HISS gives a neutral Ca vacancy (next to 3 Ca, 1 La and 12 Ni) in Ca3LaNi8 (R3m) (36-atom cell) a density of states within about 0.4 eV of the Fermi energy of 0.348 states/eV per atom.

optB88-vdW gives Ga at the Ta position (Ga_Ta) (site 3 of 3) in 4Ha-tantalum diselenide (1 in 12) a density of states within about 0.4 eV of the Fermi energy of 0.595 states/eV per atom.

LDA predicts that tetragonal GaZnSc2 (P4/mmm, no. 123) has a density of states within about 0.4 eV of the Fermi energy of 0.683 states/eV per atom.

BEEF-vdW gives Ga at the Sn position (Ga_Sn) (next to 6 Nb and 6 Sn) in hexagonal TiNbCSn (P-6m2, no. 187) (1 in 8) a density of states within about 0.4 eV of the Fermi energy of 0.526 states/eV per atom.

PBEsol predicts that tetragonal CoUAs2 (P4/nmm, no. 129) (remark: doubtful) has a density of states within about 0.4 eV of the Fermi energy of 1.585 states/eV per atom and a degree of spin polarisation around EF of 46.21 %.

r2SCAN predicts that Cr substituting for V in TaNb2VN4 (P-6m2) (1 in 4) has a density of states within about 0.4 eV of the Fermi energy of 0.155 states/eV per atom.

HSEsol gives Mg at the W position (Mg_W) in hexagonal tungsten carbide (2.78% Mg) a density of states within about 0.4 eV of the Fermi energy of 0.144 states/eV per atom.

BEEF-vdW predicts that tetragonal AgCoBa2N (P4/mmm, no. 123) has a density of states within about 0.4 eV of the Fermi energy of 0.517 states/eV per atom.

r2SCAN predicts that neutral interstitial He (He_i) in orthorhombic Mo14TaZr (Cmmm, no. 65) (32-atom cell) has a density of states within about 0.4 eV of the Fermi energy of 0.535 states/eV per atom.

r²SCAN-L gives Ni at the Ta position (Ni_Ta) in D022 tantalum trialuminide (1 in 9) a density of states within about 0.4 eV of the Fermi energy of 0.218 states/eV per atom.

PBEsol predicts that YNiSn (P31m) has a density of states within about 0.4 eV of the Fermi energy of 0.440 states/eV per atom.

optPBE-vdW predicts that Mg4Pd9AuP4 (Cm) (close pair) has a density of states within about 0.4 eV of the Fermi energy of 0.256 states/eV per atom.

PBEsol gives Si at the Ga position (Si_Ga) in tetragonal Ga2Pd5YLa (P4/mmm, no. 123) (1 in 8) a density of states within about 0.4 eV of the Fermi energy of 0.493 states/eV per atom.

HSE12s gives Zn at the Pd position (Zn_Pd) (next to 2 Au and 10 Pd) in cubic AuPd7 (Fm-3m, no. 225) (1 in 28) a density of states within about 0.4 eV of the Fermi energy of 0.916 states/eV per atom.

r2SCAN predicts that a neutral Nb monovacancy (V_Nb) (site 3 of 3) in rhombohedral PtNb7 (R-3m, no. 166) (32-atom cell) has a density of states within about 0.4 eV of the Fermi energy of 0.867 states/eV per atom.

r2SCAN gives InCu5Ga2 (I4/mmm) a density of states within about 0.4 eV of the Fermi energy of 0.218 states/eV per atom.

HSE06 gives Ga substituting for Co in Co4Pt5Ni4 (P-1) (1 in 8) a density of states within about 0.4 eV of the Fermi energy of 0.296 states/eV per atom, a degree of spin polarisation around EF of -15.23 %, a net spin magnetisation per cell of 25.45 μB and a largest on-site spin moment of 2.427 μB.

PBEsol predicts that S at the I position (S_I) (5-fold site) in monoclinic Ba4PoI4 (C2/m, no. 12) (1 in 12) has a density of states within about 0.4 eV of the Fermi energy of 0.435 states/eV per atom.

r2SCAN predicts that neutral Sn on the Zn site (Sn_Zn) in rhombohedral Sn4ZnRh2 (R-3m, no. 166) (28-atom cell) has a density of states within about 0.4 eV of the Fermi energy of 0.396 states/eV per atom.

PBEsol predicts that P at the Sb position (P_Sb) (3-fold site) in monoclinic BaSb3 (C2/m, no. 12) (1 in 24) has a density of states within about 0.4 eV of the Fermi energy of 0.245 states/eV per atom.

r2SCAN predicts that tetragonal CuLa3 (P4/mmm, no. 123) has a density of states within about 0.4 eV of the Fermi energy of 1.337 states/eV per atom.

MS-B86bl predicts that an Al substitutional on Bi in Y2BiO2 (I4/mmm) (sublattice concentration 1/5) has a density of states within about 0.4 eV of the Fermi energy of 0.225 states/eV per atom.

HSE06 gives tetragonal TaTi4Ge3 (I4/mcm, no. 140) a density of states within about 0.4 eV of the Fermi energy of 0.502 states/eV per atom.

PBEsol gives O at the N position (O_N) in hexagonal tricobalt nitride (1 in 6) a density of states within about 0.4 eV of the Fermi energy of 1.229 states/eV per atom, a degree of spin polarisation around EF of -47.36 %, a net spin magnetisation per cell of 16.43 μB and a largest on-site spin moment of 1.048 μB.